gallium(III) antimonide in F4̄3m, pure shear stress on the (111) plane in the [112̄] direction by r2SCAN meta-GGA → lowest phonon frequency (over a small supercell's wavevectors without the translations, negative if imaginary, at 24.5% shear strain) 1.32 THz
Co in Fm-3m, Sb on Co's site by RPBE → local moment on the solute -0.1 μB, change in the total moment from the defect -3.9 μB
titanium disilicide in Cmcm, Ca diffusion via vacancies, on the Si site, paired with a V_Si, axes a < c < b by optB86b-vdW on r2SCAN geometries (remark: not checked against measurements; activation energies built on it missed their lab check) → migration barrier (along [100]) 1.76 eV, upper bound on the migration barrier (within the (010) plane) 1.88 eV, upper bound on the migration barrier (in all three dimensions) 3.16 eV, top of the highest hop in which the guest moves (above the lowest guest-vacancy pair) 1.76 eV
gaseous PdCpF, name: (cyclopentadienyl)fluoropalladium by G0W0@ωB97X-D3(BJ)//ωB97X-D3(BJ) (remark: not checked against measurements; a ground state's spin is unsure) → binding energy of occupied level 19 (counted from the highest, with levels of like energy grouped) 19.0 eV, binding energy of occupied level 20 (counted from the highest, with levels of like energy grouped) 23.6 eV, binding energy of occupied level 21 (counted from the highest, with levels of like energy grouped) 28.1 eV, binding energy of occupied level 22 (counted from the highest, with levels of like energy grouped) 32.4 eV
transition state of the gas-phase ligand exchange PtH(CH3)2Cp + AlH3 → PtH2(CH3)Cp + AlH2(CH3), spin multiplicity 1, reaction step 1/2 by ωB97X-D3(BJ) → Pt-C distance (bond that the reaction breaks) 2.11 Å, Pt-C Mayer bond order (bond that the reaction breaks) 0.74, Al-H distance (bond that the reaction breaks) 1.60 Å, Al-H Mayer bond order (bond that the reaction breaks) 0.81, Pt-H distance (bond that the reaction forms) 2.40 Å, Pt-H Mayer bond order (bond that the reaction forms) 0.11
zinc-blende aluminium phosphide in F4̄3m, point defect Kᵢ by HSE06 hybrid DFT (remark: a lower state may be missing; this method missed its lab check) → highest stable charge 1 e, lowest stable charge 0.00 e
amorphous indium-zinc oxide (2:1 In:Zn), In atom (bonded to 6 O at 2.09 to 2.42 Å), defect-free, melt-quenched sample 3 by r2SCAN with semicore states (remark: such values missed their lab check, which had only other elements; a learned potential made the glass) → quadrupole coupling C_Q of ¹¹⁵In -227 MHz
Mg_Ga substitutional defect at the 180° DW on (112̄0) in wz-GaN, armchair inversion domain wall, charge state q = -1, areal defect density 1/(114 Å²), flat-wall motion by r2SCAN on r2SCAN+rVV10 geometries (remark: not checked against measurements; uncorrected for its images' field, which can attract the wall) → barrier for the wall to step through the defect (easier direction) 2.185 eV, barrier for the wall to step through the defect (harder direction) 2.185 eV, highest overall climb for the wall to pass the defect (easier direction) 2.298 eV, highest overall climb for the wall to pass the defect (harder direction) 2.298 eV
amorphous Ga-Zn oxide (Ga:Zn = 2:1), O atom (neighbours Ga at 1.80 Å (which has 4 O), Ga at 1.85 Å (3 O), Zn at 1.91 Å (4 O); 2.83 Å from the defect) at an O vacancy holding two H (charge 0; as two H on metals; the missing O was bonded to 3 Ga; nearest metals Ga at 1.8 Å, Ga at 2.1 Å, Ga at 2.2 Å, Zn at 3.4 Å and Ga at 3.5 Å) by HSE06 on r2SCAN geometries (remark: such values missed their lab check; a learned potential made the glass) → quadrupole coupling C_Q of ¹⁷O 4.78 MHz, field-gradient asymmetry η 0.31
amorphous indium-gallium oxide (3:1 In:Ga), Ga atom (bonded to 4 O; 3.96 Å from the defect) at interstitial H (charge +1; as a hydroxyl; nearest metals In at 2.4 Å, In at 2.6 Å, In at 2.6 Å, In at 2.8 Å and In at 2.9 Å) by r2SCAN meta-GGA (remark: not checked against measurements; a learned potential made the glass; without the cell's charged background, about 0.2 eV higher per unit of positive charge; with the core hole its sign may differ) → initial-state Ga 1s binding-energy shift (relative to its element's mean in the defect-free film) 0.41 eV, initial-state Ga 1s binding-energy shift (relative to the same atom without the defect) 0.17 eV
decomposition of Al(CH₃)₃Br* to Al(CH₃)₂Br* + CH₃* on D0₂₃-structured (I4/mmm) ZrAl₃(110) with Al termination by r2SCAN+rVV10//rev-vdW-DF2 (remark: the same calculation in rev-vdW-DF2 missed its lab check; further bonds break past the saddle) → activation barrier from the adsorbed reactant 0.39 eV
initially bare monoclinic HfO2(-111), then modified (O replaced by S: 6.9 per nm²), recoil ejection of HfS from the surface, kick along the outward normal to the group HfS as a whole with ligands that it shared with its neighbours, which has 4 Hf-S and 1 S-Hf bonds to the surface and whose Hf lies 1.21 Å below the highest atom, 1.31 nm² cell at 0 K, one trajectory after a recoil of 16.34 eV, the departing fragment being the kicked atoms with any ligands that hung on them, less any that have broken away by r2SCAN molecular dynamics → rise of the departing fragment (at 14.63 fs) 0.56 Å, rise of the departing fragment (at 29.33 fs) 1.08 Å, rise of the departing fragment (at 44.66 fs) 1.58 Å, rise of the departing fragment (at 58.15 fs) 2.00 Å, rise of the departing fragment (at 75.43 fs) 2.51 Å, rise of the departing fragment (at 96.43 fs) 3.05 Å